Simulation summary

Calculations on t-selenium ((10-10)-plane biaxial strain: -3.6%, cell clamped out of plane) with PET-OMat-S+D3(BJ) (machine-learned potential) yield an energy relative to the unstrained cell of 15.93 meV/atom and a mean in-plane stress, positive in tension of -2.984 GPa.